crystal & theory & distance from the central Te to the ligand C atom [Å] & distance from the central Te to the ligand N atom [Å] & intrinsic atomic orbital partial charge on the central tellurium [e] & central-atom Te charge from Bader charge analysis [e] \\
\hline
gaseous TeMe(NCO) & PBE0-D3(BJ) & 2.120 & 2.013 & 0.56 & 0.78 \\